Computed values

β-Si3N4(0001) with 6.0 NH2 and 6.0 NH per nm², band of the symmetric N-H stretch of NH2 bonded to Si (one mode per cell) at the reacting site before the step N-H* + N-Hf(NH2)3* → (N)2Hf(NH2)2* + NH3 (earlier: HfCl4 binds at N-H and loses Cl as HCl, then NH3 replaces the grafted group's Cl with NH2, releasing HCl (three times)), 1.5 nm² cell by rev-vdW-DF2 (remark: such values missed their lab check in r2SCAN+rVV10) -> harmonic frequency ω 3367 cm-1